Computed values

Crystal  Symmetry  Functional  Remark  Formation energy [eV per atom]
GaInBN₃  P6₃/m  MACE-MPA-0 (machine-learned potential)  doubtful: it includes the strain energy of another functional's geometry  -0.2